First-principles data

The removal of one surface atom as AlO(g) on O adsorbed on clean Al(100), coverage 12.6 nm⁻² (in-plane supercell area: 1.27 nm2) was studied in RPBE//r2SCAN+rVV10 (remark: not checked against measurements; a rebuilt layer, which a real surface needn't reach; an upper bound), where its lowest removal energy found among the sites, with any ligands supplied by the surface equals 5.36 eV.

The removal of one surface atom as ZrF4(g) on rearranged form of fluorinated monoclinic ZrO2(-111), with F, after adsorbing 1.5 HF per nm² (1.33 nm² cell) was studied in HSE06//r2SCAN+rVV10 (remark: not checked against measurements; an upper bound), where its lowest removal energy found among the sites, with any ligands supplied by the surface equals 1.70 eV.

Within rev-vdW-DF2//r2SCAN+rVV10, the removal of one surface atom as TiF4(g) on TiN(100) surface carrying 8.4 adsorbed fluorine atoms per nm², with no adsorbates beforehand (in-plane supercell area: 0.71 nm2) (remark: not checked against measurements; an upper bound) is found to have a lowest removal energy found among the sites, with any ligands supplied by the surface of 3.19 eV.

Within RPBE//r2SCAN+rVV10, the removal of one surface atom as H2O(g) on hydroxylated m-HfO₂(001) (7.6 bridging OH/nm²) after adsorption of 0.9 HF/nm² (in-plane supercell area: 1.05 nm2) (remark: not checked against measurements; an upper bound) is found to have a lowest removal energy found among the sites, with any ligands supplied by the surface of 0.63 eV.

The removal of one surface atom as H2O(g) on originally adsorbate-free (111) facet of bixbyite In₂O₃ after an uptake of 10.1 HCl per nm² (in-plane supercell area: 1.78 nm2) was studied in RPBE//r2SCAN+rVV10 (remark: not checked against measurements; a rebuilt layer, which a real surface needn't reach; an upper bound), where its lowest removal energy found among the sites, with any ligands supplied by the surface equals -0.11 eV.

The removal of one surface atom as SiH4(g) on Si(111):H (one H atop each top-layer Si atom) at an added H coverage of 1.7 per nm² (in-plane supercell area: 1.15 nm2) was studied in rev-vdW-DF2//r2SCAN+rVV10 (remark: not checked against measurements; a rebuilt layer, which a real surface needn't reach; an upper bound), where its lowest removal energy found among the sites, with any ligands supplied by the surface equals 3.37 eV.

Within HSE06//r2SCAN+rVV10, the removal of one surface atom as AlCl3(g) on initially bare AlN(10-10), after adsorbing 3.2 HCl per nm² (0.93 nm² cell) (remark: not checked against measurements; an upper bound) is found to have a lowest removal energy found among the sites, with any ligands supplied by the surface of 6.89 eV.

Within HSE06//r2SCAN+rVV10, the removal of one surface atom as GaF(g) on initially clean GaAs(110) with 6.7 adsorbed HF molecules per nm² (in-plane supercell area: 1.35 nm2) (remark: not checked against measurements; an upper bound) is found to have a lowest removal energy found among the sites, with any ligands supplied by the surface of 2.83 eV.

The removal of one surface atom as GeBr2(g) on bare buckled-dimer Ge(100), p(2×2) cell, following bromine adsorption to 7.8 × 10¹⁴ cm⁻² (in-plane supercell area: 1.28 nm2) was studied in rev-vdW-DF2//r2SCAN+rVV10 (remark: not checked against measurements; a rebuilt layer, which a real surface needn't reach; an upper bound), where its lowest removal energy found among the sites, with any ligands supplied by the surface equals 0.52 eV.

The removal of one surface atom as GaCl3(g) on initially clean GaN(10-10) with 4.1 adsorbed HCl molecules per nm² (in-plane supercell area: 0.99 nm2) was studied in HSE06//r2SCAN+rVV10 (remark: not checked against measurements; an upper bound), where its lowest removal energy found among the sites, with any ligands supplied by the surface equals 5.89 eV.

Within RPBE//r2SCAN+rVV10, the removal of one surface atom as H2O(g) on initially pristine wurtzite ZnO(10-10) with HBr adsorbed at 8.9 nm⁻² (in-plane supercell area: 1.34 nm2) (remark: not checked against measurements; a rebuilt layer, which a real surface needn't reach; an upper bound) is found to have a lowest removal energy found among the sites, with any ligands supplied by the surface of 1.27 eV.

Within RPBE//r2SCAN+rVV10, the removal of one surface atom as Ni(g) on NiAl(110) surface carrying 1.1 adsorbed nitrogen atoms per nm², with no adsorbates beforehand (in-plane supercell area: 0.92 nm2) (remark: not checked against measurements; an upper bound) is found to have a lowest removal energy found among the sites, with any ligands supplied by the surface of 4.80 eV.